RPBE ΔSCF on r²SCAN+rVV10 geometries gives a surface W atom (bonded to 10 W, and to C and O of the adsorbate; level with the adsorbate-free surface's top heavy atom; one of 2 alike) beside the adsorbed product of the step Co(C5H5)(CO)* → Co(C5H5)* + CO* (earlier: CoCp(CO)2 dissociates at its bond to CO) on bare W(110) (coverage 0.88 per nm²) (remark: its lab check passed, but had no case like this; the product may have lower forms) a W 4f7/2 core-level binding energy relative to E<sub>F</sub> (calibrated against one experimental peak) of 31.27 eV and a W 4f7/2 relative binding energy (substrate line set to zero) of -0.12 eV.